{"formula": "I4/mmm La2BiO2(101) on P4/nmm LaOF(101)", "xc": "r2SCAN+rVV10", "remark": "this method failed a lab check: work of separation", "separation work [J/m²]": 0.92}
{"formula": "BaHI(001) (P4/nmm) on a TiO2(100) (P42/mnm) substrate", "xc": "r2SCAN+rVV10", "separation work [J/m²]": 0.42, "minimum distance across the interface d_min [angstrom]": 3.03, "dipole-induced potential shift at the interface [eV]": -0.13}
{"formula": "In(101) on IrSi(011) (MnP type)", "xc": "r2SCAN+rVV10", "ideal work of separation (W_sep) [J/m²]": 1.94, "adhesion work (no more than twice the surface energy of the metal) [J/m²]": 1.03, "Young's contact angle [degrees]": 0, "interfacial distance [angstrom]": 2.08}
{"formula": "YAg(110) (Pm-3m) on a Cu2SnTe3(010) (Imm2) substrate", "xc": "r2SCAN+rVV10", "separation work [J/m²]": 1.58, "minimum distance across the interface d_min [angstrom]": 2.56, "work function difference (YAg minus Cu2SnTe3) [eV]": -1.09}
{"formula": "PdGa(110) (P213) on a TiAl(101) (P4/mmm) substrate", "xc": "r2SCAN+rVV10", "separation work [J/m²]": 3.21, "minimum distance across the interface d_min [angstrom]": 2.33, "work function difference (PdGa minus TiAl) [eV]": 0.18}
{"formula": "YTaO4(010) (P2/c) on a RbSmO2(10-14) (R-3m) substrate", "xc": "r2SCAN+rVV10", "separation work [J/m²]": 1.04, "minimum distance across the interface d_min [angstrom]": 2.23, "dipole-induced potential shift at the interface [eV]": 2.53}
{"formula": "NbRuSb(100) (F-43m) on a CuRhO2(01-12) (R-3m) substrate", "xc": "r2SCAN+rVV10", "separation work [J/m²]": 2.32, "minimum distance across the interface d_min [angstrom]": 2.15, "dipole-induced potential shift at the interface [eV]": -0.52}
{"formula": "HfSiS(001) (P4/nmm) on a NbRu(101) (P4/mmm) substrate", "xc": "r2SCAN+rVV10", "separation work [J/m²]": 1.98, "minimum distance across the interface d_min [angstrom]": 2.40, "work function difference (HfSiS minus NbRu) [eV]": 0.21}
{"formula": "NiAl(110) on TaN-terminated TaN(10−11) (tungsten carbide structure)", "xc": "r2SCAN+rVV10", "ideal work of separation (W_sep) [J/m²]": 2.73, "adhesion work (no more than twice the surface energy of the metal) [J/m²]": 2.73, "Young's contact angle [degrees]": 68, "interfacial distance [angstrom]": 2.17}
{"formula": "MgMoN2(0001) (P63/mmc) on a NiTiO3(0001) (R-3) substrate", "xc": "r2SCAN+rVV10", "separation work [J/m²]": 3.27, "minimum distance across the interface d_min [angstrom]": 2.06}
{"formula": "Fe(110) (Im-3m) on a Ca2ZnN2(001) (I4/mmm) substrate", "xc": "r2SCAN+rVV10", "remark": "this method failed a lab check: work of separation", "separation work [J/m²]": 1.06}
{"formula": "Ru(10-11) (P63/mmc) on a ScAlN2(110) (Pmc21) [wurtzite (10-10)] substrate", "xc": "r2SCAN+rVV10", "remark": "this method failed a lab check: work of separation", "separation work [J/m²]": 2.92}
{"formula": "TaSb2(20-1) (C2/m) on a Gd2O3(110) (Ia-3) substrate", "xc": "r2SCAN+rVV10", "remark": "this method failed a lab check: work of separation", "separation work [J/m²]": 0.75}
{"formula": "CaPtF6(11-20) (R-3) on a PbBrF(001) (P4/nmm) substrate", "xc": "r2SCAN+rVV10", "separation work [J/m²]": 0.31, "minimum distance across the interface d_min [angstrom]": 2.47, "dipole-induced potential shift at the interface [eV]": 0.33}
{"formula": "Rh(111) (Fm-3m) on a PtCoO2(0001) (R-3m) substrate", "xc": "r2SCAN+rVV10", "separation work [J/m²]": 5.85, "minimum distance across the interface d_min [angstrom]": 2.72, "work function difference (Rh minus PtCoO2) [eV]": -0.18}
{"formula": "Pt(001) on CaO(001) (rock salt structure)", "xc": "r2SCAN+rVV10", "remark": "this method failed a lab check: a work of adhesion's change between two substrates", "ideal work of separation (W_sep) [J/m²]": 1.24, "adhesion work (no more than twice the surface energy of the metal) [J/m²]": 1.24, "Young's contact angle [degrees]": 120}
{"formula": "Nb2Se(100) (C2/m) on a SrSb2O6(11-20) (P-31m) substrate", "xc": "r2SCAN+rVV10", "remark": "this method failed a lab check: work of separation", "separation work [J/m²]": 2.43}
{"formula": "Im-3m Cr(110) on Imma MgB7(010)", "xc": "r2SCAN+rVV10", "remark": "this method failed a lab check: work of separation", "separation work [J/m²]": 2.66}
{"formula": "AgMg(110) on C(111) (diamond structure)", "xc": "r2SCAN+rVV10", "remark": "this method failed its lab check", "ideal work of separation (W_sep) [J/m²]": 1.02, "adhesion work (no more than twice the surface energy of the metal) [J/m²]": 1.02, "Young's contact angle [degrees]": 94}
{"formula": "AlInAs2(100) (P-4m2) [zincblende (110)] on a BaTiO3(11-20) (R3m) substrate", "xc": "r2SCAN+rVV10", "separation work [J/m²]": 1.56, "minimum distance across the interface d_min [angstrom]": 1.81, "dipole-induced potential shift at the interface [eV]": 1.81}
{"formula": "P63/mmc Tl(0001) on P63/mmc Hf(10-11)", "xc": "r2SCAN+rVV10", "separation work [J/m²]": 2.24, "minimum distance across the interface d_min [angstrom]": 2.98, "work function difference (Tl minus Hf) [eV]": -0.28}
{"formula": "B2O3(01-11) (P3121) on a MoS2(0001) (R3m) substrate", "xc": "r2SCAN+rVV10", "separation work [J/m²]": 0.25, "minimum distance across the interface d_min [angstrom]": 2.95, "dipole-induced potential shift at the interface [eV]": -0.06}
{"formula": "Ca(110) (Fm-3m) on a LaAlO3(10-14) (R-3c) substrate", "xc": "r2SCAN+rVV10", "remark": "this method failed a lab check: work of separation", "separation work [J/m²]": 1.72}
{"formula": "Ba3P14(011) (P21/c) on an AlInN2(110) (Pmc21) [wurtzite (10-10)] substrate", "xc": "r2SCAN+rVV10", "separation work [J/m²]": 0.75, "minimum distance across the interface d_min [angstrom]": 1.76, "dipole-induced potential shift at the interface [eV]": 0.82}